AlOsMn (P4/nmm, #129), uniaxial [100] strain of -2% | DFT-r2SCAN | lowest zone-center optical phonon frequency (negative if imaginary): 127.9 cm-1